DFT results

DFT (LDA) gives HfPtSe₄ in C2/m, #12 (under biaxial strain of -2.4% in the (100) plane) a DOS within ~0.2 eV of E_F of 0.220 states/eV per atom, an E(ε) − E(0) of 9.304 meV atom⁻¹ and a mean in-plane stress σ_∥ (positive = tensile) of -2.763 GPa.